Simulation summary

## splitting of surface-bound HI into adsorbed hydrogen and iodine atoms on Mo(111)
RPBE//rev-vdW-DF2 results
activation barrier from the adsorbed reactant: 0.15 eV
energy of the transition state relative to the gas-phase reactant: -0.04 eV

## bond scission of adsorbed OSiO that gives SiO* and O* on iridium (111)
r²SCAN+rVV10//rev-vdW-DF2 results
remark: the same calculation in rev-vdW-DF2 missed its lab check
activation barrier from the adsorbed reactant: 1.14 eV

## the reaction Ru(Me-amd)2* → Ru(CH3NC(CH2)NCH3)(Me-amd)* + H* on Ru(10-11), Me-amd: N,N'-dimethylacetamidinate
r²SCAN+rVV10//rev-vdW-DF2 results
remark: the same calculation in rev-vdW-DF2 missed its lab check
activation barrier from the adsorbed reactant: 0.19 eV

## reaction Ti(Cp)* → Ti(cyclo[CCHCHCHCH])* + H* on Si-terminated C49-TiSi2(021) (axes a < c < b)
RPBE//rev-vdW-DF2 results
activation barrier from the adsorbed reactant: 2.28 eV